DFT results

When S on Si's site next to Se on Si's site in diamond cubic Si (space group Fd-3m) (charge 0, C3v symmetry) is calculated with RPBE at r2SCAN's lattice, the mean distance from S to 3 Si neighbours (for the defect's S, 64-site cell, one k-point) is 2.303 Å.